{"compound": "VSi2", "space_group": "P6222", "system": "randomly placed interstitial O atoms, 3.2 per 100 lattice sites", "method": "r²SCAN on PBEsol geometries", "remark": "the interstitials may not be on their most stable site", "approximate V share of the projected DOS at the Fermi level [%]": 93, "approximate Si share of the projected DOS at the Fermi level [%]": 7, "approximate O share of the projected DOS at the Fermi level [%]": 1}
{"compound": "anatase TiO2", "space_group": "I41/amd", "system": "C on O's site next to a vacancy of O, in the lowest form on its migration path", "method": "DFT (PBEsol)", "remark": "a rival form or path lies close; not checked against measurements", "relaxation volume ΔV_rel of the 0 charge state [Å^3]": 7.7}
{"compound": "4H-SiC (0001) surface with all dangling bonds capped by H", "system": "reaction Al(CH3)3(g) + H* → Al(CH3)2* + CH4(g) (exchange with a surface group; the two bonds swap partners) at a surface Si atom, 0.98 nm² supercell", "method": "rev-vdW-DF2//r²SCAN+rVV10", "remark": "not checked against measurements", "adsorption energy before reaction (negative if bound) [eV]": -0.37, "ΔE_rxn from the separated reactants to the separated products [eV]": -0.32, "E(adsorbed products) − E(separated reactants), before desorption [eV]": -0.45, "product desorption energy [eV]": 0.12}
{"compound": "clean p(2×2)-reconstructed Si(100) surface with asymmetric dimers", "system": "band of the antisymmetric C-H stretch of CH2 bonded to C and N (the higher in wavenumber of 2 such; one mode per cell) at the reacting site after the step Hf(NEtMe)4 → Hf(NEtMe)3* + NEtMe*, 1.2 nm² surface cell", "method": "DFT (PBEsol)", "remark": "not checked against measurements; the product may have lower forms", "IR intensity per cell with the field normal to the surface [km/mol]": 0.0}